First-principles data

Formula; Space group; System; Theory; Result
Cl₅Cs₂GeI; No. 107; -; PET-OMAD-S (machine-learned potential); volume 31.7 Å³ per atom
AlN; F-43m; +3% uniaxial strain along [001]; PET-MAD-S 1.6 (machine-learned potential); "energy relative to the unstrained cell 6.318 meV/atom; uniaxial stress, positive in tension 6.621 GPa"
Ba₂CaNbO₆; No. 12; -4.5% uniaxial strain along [100]; r²SCAN; "density of states within about 0.2 eV of the Fermi level 0.933 states/eV per atom; energy relative to the unstrained cell 15.06 meV/atom; uniaxial stress, positive in tension -7.050 GPa"
BaSe₆Ta₂; No. 162; -; HSE; volume 30.3 Å³ per atom